gas-phase reaction Si(OCH3)3(CH2CH2CH3) + cyclo[NHSiH2NHSiH2] → Si(OCH3)2(CH2CH2CH3)(NHSiH2NHSiH2OCH3), second reactant: a molecular model of a silazane ring of two Si; surface modeled: silicon nitride | PW6B95-D3(BJ)//ωB97X-D3(BJ) (remark: not checked against measurements; a structure keeps a stray imaginary mode) | reaction enthalpy ΔH_r (298 K) -108.5 kJ mol⁻¹
rutile (TiO2), molybdenum interstitial (Mo_{i}) | DFT (r2SCAN) (remark: the spin is unsure; a lower state may be missing; the guest may have taken a host atom's site) | number of unpaired electrons in the +4 charge state 0.0
a-Ga-Zn-O (cation ratio Ga:Zn = 2:1), Ga atom (bonded to 4 O; 3.18 Å from the defect) at interstitial H (charge -1; as H on metal; nearest metals Ga at 1.6 Å, Zn at 1.8 Å, Ga at 2.9 Å, Ga at 3.2 Å and Zn at 3.2 Å) | DFT (r2SCAN) (remark: not checked against measurements; a learned potential made the glass; usually not the lowest form at this charge; without the cell's charged background, about 0.2 eV higher per unit of positive charge; with the core hole its sign may differ) | initial-state Ga 1s core-level binding energy shift relative to the Ga average in the defect-free film -0.42 eV | change in the atom's initial-state Ga 1s binding energy on introducing the defect -0.29 eV
reaction SiH3N(CH3)2* → N(CH3)2* + SiH3* on Si-terminated PtSi(011) (axes b < a < c) precovered with 3.8 CH3 per nm², 1.58 nm² cell | harmonic transition-state theory on r²SCAN+rVV10//rev-vdW-DF2 (remark: the same calculation in rev-vdW-DF2 missed its lab check on clean surfaces' barriers; any barrier to entering the layer is left out; may be too fast, as any rise to the separated fragments isn't counted) | log10(reaction probability per collision from the gas) at 300 °C, site blocking by the layer ignored 0.0
O vacancy with added 2 H near the interface of SiO2 on Si(001) (model 2), 0.2 Å into the amorphous SiO2 from interface 1 | HISS (remark: one site in one model; not checked against measurements) | passivation reaction energy referenced to molecular H2 (E_F at Si mid-gap, negative = exothermic) -1.39 eV
wurtzite AlN (space group P63mc), Ca on Al's site, charge 0, spin 1/2, about Cs symmetry, nucleus: Al with 4 N at 1.88 to 1.90 Å, 3.28 Å from the atom with the most spin, mean of 2 alike | PBEsol on HSE06 geometries | ²⁷Al quadrupolar coupling constant 2.40 MHz | atomic spin population (Voronoi partitioning) -0.001 electrons
CCHCHCHCC* → CCHCHCHC* + C* step on the Si-terminated (210) surface of TiSi (axes b < c < a) | r²SCAN+rVV10//rev-vdW-DF2 (remark: the same calculation in rev-vdW-DF2 missed its lab check) | activation energy (E_a) relative to the adsorbed reactant state 1.29 eV
non-crystalline In–Ga–Zn oxide with [In]:[Ga]:[Zn] = 1:3:6, Zn atom (neighbours O at 1.90, 1.91, 2.05 and 2.09 Å; nearest metal Zn at 2.88 Å; 2.42 Å from the defect) at interstitial H (charge +1; as a hydroxyl; nearest metals Zn at 2.3 Å, Zn at 2.4 Å, Zn at 2.8 Å, Zn at 2.9 Å and In at 2.9 Å) | HSE06 on r²SCAN geometries (remark: such values missed their lab check; a learned potential made the glass) | ⁶⁷Zn C_Q -21.0 MHz | quadrupolar asymmetry parameter η_Q 0.66